Simulation summary

Ta5Au (C2/m) was studied in PET-MAD-S 1.6 (machine-learned potential), where its lowest optical phonon at the zone centre (negative if imaginary) equals 84.85 cm⁻¹.
Within DFT (PBEsol), KAgH3 (I4/mmm, no. 139) is found to have a volume of 13 Å³/atom.